compound, space group, case, functional, remark, result
alpha-Al₂O₃, -, "Ge substituting for Al, Δμi = 0 for all elements, relative to the elemental phases", rev-vdW-DF2 with HSE06 band edges, not checked against measurements, formation energy with Fermi level in mid gap 5.03 eV; most stable charge with Fermi level in mid gap 1 e
tetragonal BaTiO₃, -, "La substituting for Ti, Δμi = 0 for all elements, relative to the elemental phases", HSE06, the perfect host is probably unstable at 0 K; a hybrid suits this metal reservoir poorly; not checked against measurements, formation energy with Fermi level in mid gap 2.50 eV; most stable charge with Fermi level in mid gap -1 e; formation energy with Fermi level at valence band top (charge 0) 3.83 eV; formation energy with Fermi level at valence band top (charge -1) 4.18 eV
ordered Hf₀.₅Zr₀.₅O₂, #2, "Ta substituting for Zr, ordered compound, μi set to the pure elements", rev-vdW-DF2 with HSE06 band edges, not checked against measurements, formation energy with Fermi level in mid gap 1.38 eV; most stable charge with Fermi level in mid gap 1 e
3C-SiC, F-43m, "Sc on Si's site, with the pure elements as reservoirs", r²SCAN with HSE06 band edges, not checked against measurements, formation energy with Fermi level in mid gap 2.63 eV; most stable charge with Fermi level in mid gap -1 e
GaSb, -, "interstitial Cr atom, Δμi = 0 for all elements, relative to the elemental phases", r²SCAN+rVV10 with HSE06 band edges, an unsure finite-size correction; a lower state may be missing; not checked against measurements, formation energy with Fermi level in mid gap 1.61 eV; most stable charge with Fermi level in mid gap 1 e
AlN, -, "interstitial Ta atom, Δμi = 0 for all elements, relative to the elemental phases", r²SCAN with HSE06 band edges, a lower state may be missing; an unsure finite-size correction; not checked against measurements, formation energy with Fermi level in mid gap 9.72 eV; most stable charge with Fermi level in mid gap 3 e
bixbyite Y₂O₃, -, "interstitial Cl atom, Δμi = 0 for all elements, relative to the elemental phases", HSE06, a lower state may be missing; the guest may have taken a host atom's site; not checked against measurements, formation energy with Fermi level in mid gap 0.94 eV; most stable charge with Fermi level in mid gap -1 e; formation energy with Fermi level at valence band top (charge +1) 0.70 eV; formation energy with Fermi level at valence band top (charge -1) 3.77 eV
InN, -, "Ga substituting for In, Δμi = 0 for all elements, relative to the elemental phases", HSE06, an unsure finite-size correction; not checked against measurements, formation energy with Fermi level in mid gap -0.88 eV; most stable charge with Fermi level in mid gap 0.00 e; formation energy with Fermi level at valence band top (charge 0) -0.88 eV
ordered In₀.₇₅Al₀.₂₅As, #215, "P substituting for As, ordered compound, μi set to the pure elements", HSE06, not checked against measurements, formation energy with Fermi level in mid gap -0.03 eV; most stable charge with Fermi level in mid gap 0.00 e; formation energy with Fermi level at valence band top (charge 0) -0.03 eV
cubic SrTiO₃, -, "C substituting for Sr, Δμi = 0 for all elements, relative to the elemental phases", HSE06, not checked against measurements, formation energy with Fermi level in mid gap 4.93 eV; most stable charge with Fermi level in mid gap 2 e; formation energy with Fermi level at valence band top (charge +2) 1.60 eV
ZnTe, -, "Na substituting for Zn, Δμi = 0 for all elements, relative to the elemental phases", HSE06, not checked against measurements, formation energy with Fermi level in mid gap 0.19 eV; most stable charge with Fermi level in mid gap -1 e; formation energy with Fermi level at valence band top (charge 0) 1.11 eV; formation energy with Fermi level at valence band top (charge -1) 1.35 eV
2H-MoTe₂, #194, "Ru substituting for Mo, Δμi = 0 for all elements, relative to the elemental phases", r²SCAN+rVV10 with HSE06 band edges, not checked against measurements, formation energy with Fermi level in mid gap 1.13 eV; most stable charge with Fermi level in mid gap 1 e
ordered Ga₀.₁₂₅Al₀.₈₇₅N, #8, "Cd substituting for Ga, ordered compound, μi set to the pure elements", rev-vdW-DF2 with HSE06 band edges, not converged with the cell's size; not checked against measurements, formation energy with Fermi level in mid gap 3.04 eV; most stable charge with Fermi level in mid gap -1 e
Cu₂O, #224, "Zn substituting for Cu, Δμi = 0 for all elements, relative to the elemental phases", HSE06, not checked against measurements, formation energy with Fermi level in mid gap 0.31 eV; most stable charge with Fermi level in mid gap 1 e; formation energy with Fermi level at valence band top (charge +1) -0.70 eV; formation energy with Fermi level at valence band top (charge 0) 0.67 eV; formation energy with Fermi level at valence band top (charge -1) 2.59 eV
polar orthorhombic ZrO₂, -, "Rh substituting for Zr, Δμi = 0 for all elements, relative to the elemental phases", r²SCAN with HSE06 band edges, not checked against measurements, formation energy with Fermi level in mid gap 9.32 eV; most stable charge with Fermi level in mid gap -1 e
CuAu-I Ga₀.₅Al₀.₅As, -, "W substituting for Ga, ordered compound, μi set to the pure elements", HSE06, a hybrid suits this metal reservoir poorly; not checked against measurements, formation energy with Fermi level in mid gap 3.70 eV; most stable charge with Fermi level in mid gap 1 e; formation energy with Fermi level at valence band top (charge +1) 2.78 eV; formation energy with Fermi level at valence band top (charge 0) 3.91 eV; formation energy with Fermi level at valence band top (charge -1) 5.66 eV
rutile (TiO₂), -, "Sc substituting for Ti, Δμi = 0 for all elements, relative to the elemental phases", rev-vdW-DF2 with HSE06 band edges, not checked against measurements, formation energy with Fermi level in mid gap -0.01 eV; most stable charge with Fermi level in mid gap -1 e
α-quartz SiO2, P3221, "interstitial Pt, with the pure elements as reservoirs", HSE06, a lower state may be missing; a hybrid suits this metal reservoir poorly; not checked against measurements, formation energy with Fermi level in mid gap 4.77 eV; most stable charge with Fermi level in mid gap 0.00 e; formation energy with Fermi level at valence band top (charge +2) -0.49 eV; formation energy with Fermi level at valence band top (charge +1) 1.18 eV; formation energy with Fermi level at valence band top (charge 0) 4.77 eV; formation energy with Fermi level at valence band top (charge -2) 17.28 eV
ZnInGaO₄, #160, "As substituting for In, Δμi = 0 for all elements, relative to the elemental phases", HSE06, not checked against measurements, formation energy with Fermi level in mid gap 0.78 eV; most stable charge with Fermi level in mid gap 2 e; formation energy with Fermi level at valence band top (charge +2) -2.26 eV
zinc-blende InAs, F-43m, "K on In's site, with the pure elements as reservoirs", r²SCAN+rVV10 with HSE06 band edges, not converged with the cell's size; not checked against measurements, formation energy with Fermi level in mid gap 2.35 eV; most stable charge with Fermi level in mid gap 0.00 e
HfO₂, #29, "H substituting for O, substitutional 4a site bonded to 4 Hf and 3 O, mean bond length at the site 2.33 Å, atoms exchanged with the pure elemental phases", rev-vdW-DF2 with HSE06 band edges, not checked against measurements, formation energy with Fermi level in mid gap 4.43 eV; most stable charge with Fermi level in mid gap 1 e
rhombohedral Sb2Te3, R-3m, "interstitial Na, with the pure elements as reservoirs", r²SCAN+rVV10 with HSE06 band edges, an unsure finite-size correction; a lower state may be missing; not checked against measurements, formation energy with Fermi level in mid gap -0.90 eV; most stable charge with Fermi level in mid gap 1 e
ZnSe, -, "Si substituting for Zn, Δμi = 0 for all elements, relative to the elemental phases", rev-vdW-DF2 with HSE06 band edges, not checked against measurements, formation energy with Fermi level in mid gap 1.93 eV; most stable charge with Fermi level in mid gap 2 e
sinoite (Si₂ON₂), -, "Y substituting for Si, Δμi = 0 for all elements, relative to the elemental phases", r²SCAN with HSE06 band edges, not converged with the cell's size; not checked against measurements, formation energy with Fermi level in mid gap 1.25 eV; most stable charge with Fermi level in mid gap -1 e